Computed values

compound & symmetry & method & remark & heat of formation [eV per atom] \\
\hline
InRb$_2$Te$_2$Tl & #6 & LDA & - & -0.60 \\
As$_2$Ga$_3$InSb$_2$ & #25 & r2SCAN+SOC & doubtful: it includes the strain energy of another functional's geometry & -0.30 \\
As$_3$GaIn$_3$Sb & #160 & r²SCAN & - & -0.35 \\
Mg$_2$SeTe$_3$Zn$_2$ & #8 & SOGGA & doubtful: it includes the strain energy of another functional's geometry & -0.60 \\